DFT results

According to r²SCAN, Cs2Sn2O3 [P21] has a formation energy of -1.5 eV/atom. According to r²SCAN, CaY2Co2 [R-3m] has a formation energy of -0.1 eV/atom. According to rev-vdW-DF2, BaAlSi [P-6m2] has a formation energy of -0.4 eV/atom. At the r²SCAN level, ScAl [Cmcm] shows a formation energy of -0.4 eV/atom. At the r²SCAN level, SrBeSiO4 [I-4] shows a formation energy of -3.2 eV/atom. According to r²SCAN, Ba3Ir2H12 [P-3m1] has a formation energy of -0.7 eV/atom. According to r2SCAN+rVV10, MgSeO4 [Cmcm] has a formation energy of -1.6 eV/atom. As measured, MgSeO4 (phase not stated) has a formation enthalpy of -968.51 kJ/mol (298 K). At the GGA-PBEsol level, SrCu [P63/mmc] shows a formation energy of -0.1 eV/atom.